DFT results

We ran r2SCAN ΔSCF on r2SCAN+rVV10 geometries on a surface Zn atom (bonded to 4 O; 1.3 Å below the adsorbate-free surface's top heavy atom) beside the adsorbed product of the step OH* + N2H4 → NHNH2* + H2O on hydroxyl-covered wurtzite-type ZnO(0001) bearing 5.6 bridge-bonded OH groups per square nanometer (coverage = 0.92/nm2) (remark: the slab has an unscreened polarization field; the slab's own field lowers the top's lines by roughly 0.2 eV against the substrate's; the product may have lower forms) and found that its Zn 2p3/2 CLS relative to the substrate component is 0.70 eV and its ΔBE_initial(Zn 2p3/2) vs. substrate peak is 0.50 eV.
We ran HSE06 ΔSCF on r2SCAN+rVV10 geometries on a Zn atom (in C2H5Zn; bonded to C, and to 2 Cl of the surface) of reacted ZnEt2 (split into C2H5ClZn (with Cl from the slab, on Cl) and C2H5 (on Ge)) on Cl-terminated Si₀.₅Ge₀.₅(100)-(2×1) (one Cl per dimer atom) (coverage = 0.82/nm2) (remark: not checked against measurements; one random arrangement of the alloy; other products may be lower) and found that its core-level Zn 2p3/2 binding-energy shift relative to Zn bonded to 2 C in gaseous ZnEt2 is -0.37 eV.
When a Zn atom (in C2H5Zn; bonded to C, and to 2 O of the surface) of the adsorbed product of the step O-H* + ZnEt2 → O-ZnEt* + C2H6 on bixbyite (Ia-3) Y₂O₃ with a hydroxylated (111) face carrying bridging OH at an areal density of 3.1 nm⁻² (coverage = 0.52/nm2) is calculated with r2SCAN ΔSCF on r2SCAN+rVV10 geometries (remark: not checked against measurements; the product may have lower forms), the core-level Zn 2p3/2 binding-energy shift relative to Zn bonded to 2 C in gaseous ZnEt2 is -2.48 eV, the initial-state part of the Zn 2p3/2 shift (relative to Zn bonded to 2 C in gaseous ZnEt2) is -1.36 eV and the final-state (screening) part of the Zn 2p3/2 shift (relative to Zn bonded to 2 C in gaseous ZnEt2) is -1.12 eV.
When a Zn atom (bonded to 3 Cu of the surface) of the adsorbed product of the step ZnEt* → Zn* + Et* (earlier: ZnEt2 dissociates at its bond to Et) on bare Cu(111) surface (coverage = 1.14/nm2) is calculated with r2SCAN ΔSCF on r2SCAN+rVV10 geometries (remark: not checked against measurements; the product may have lower forms), the work-function-corrected Zn 2p3/2 core-level shift relative to Zn bonded to 2 C in gaseous ZnEt2 (adsorbate-free surface Φ added) is -2.09 eV, the initial-state part of the Zn 2p3/2 shift (relative to Zn bonded to 2 C in gaseous ZnEt2, after adding the adsorbate-free surface's work function) is 1.03 eV and the final-state (screening) part of the Zn 2p3/2 shift (relative to Zn bonded to 2 C in gaseous ZnEt2, after adding the adsorbate-free surface's work function) is -3.12 eV.
We ran r2SCAN ΔSCF on r2SCAN+rVV10 geometries on a Zn atom (in CH3Zn; bonded to C, and to Cl of the surface) of reacted ZnMe2 (split into CH3ClZn (with Cl from the slab, with no bond to the surface) and CH3 (on Si)) on Cl-terminated Si(100)-(2×1) (one Cl per dimer atom) (coverage = 0.85/nm2) (remark: not checked against measurements; other products may be lower) and found that its core-level Zn 2p3/2 binding-energy shift (relative to Zn bonded to 2 C in gaseous ZnMe2) is -0.18 eV, its initial-state part of the Zn 2p3/2 shift (relative to Zn bonded to 2 C in gaseous ZnMe2) is 0.97 eV and its final-state (screening) part of the Zn 2p3/2 shift (relative to Zn bonded to 2 C in gaseous ZnMe2) is -1.15 eV.